With PET-OMAD-S (machine-learned potential), we obtain for Ag3BrI2 in Imm2 a lowest optical phonon at the zone centre (negative if imaginary) of 19.66 cm⁻¹.
With PET-OMAD-S (machine-learned potential), we obtain for intermetallic Hf6PdSn in P3 a lowest optical phonon at the zone centre (negative if imaginary) of 44.93 cm⁻¹.
With PBEsol, we obtain for intermetallic TaPt2 in Fd-3m a lowest optical phonon at the zone centre (negative if imaginary) of -78.01 cm⁻¹.
Calculations on PtAuSb2 (platinum gold antimonide) in P-3m1 with PBEsol yield a lowest optical phonon at the zone centre (negative if imaginary) of 47.45 cm⁻¹.
With PBEsol, we obtain for BaHfTa2O8 (barium hafnium tantalum oxide) in P-3m1 a lowest optical phonon at the zone centre (negative if imaginary) of -51.32 cm⁻¹.
With rVV10, we obtain for C7H9NO6S in P-1 (pressurized to 0.5 GPa) a lowest optical phonon at the zone centre (negative if imaginary) of 51.13 cm⁻¹.
Calculations on intermetallic ErPt2Zn3 in P6/mmm with PET-OMat-S (machine-learned potential) yield a lowest optical phonon at the zone centre (negative if imaginary) of 55.75 cm⁻¹.
Calculations on CuTiF6 (copper(II) hexafluorotitanate) in I4/m with SevenNet-l3i5 (machine-learned potential) yield a lowest optical phonon at the zone centre (negative if imaginary) of -35.64 cm⁻¹.
With MACE-MPA-0 (machine-learned potential), we obtain for intermetallic Hf3Zr2In3 in Immm a lowest optical phonon at the zone centre (negative if imaginary) of 70.06 cm⁻¹.
With PBEsol, we obtain for CuAu-type In0.5Ga0.5P ((001)-plane biaxial strain: +2.4%) a lowest optical phonon at the zone centre (negative if imaginary) of 81.11 cm⁻¹.
Calculations on Hg2Pb3S3Se2 in Imm2 with PET-OMat-S (machine-learned potential) yield a lowest optical phonon at the zone centre (negative if imaginary) of -86.82 cm⁻¹.
Calculations on MoCr3Al2C2 (molybdenum chromium aluminum carbide) in P3m1 with HSE06 yield a lowest optical phonon at the zone centre (negative if imaginary) of 99.75 cm⁻¹.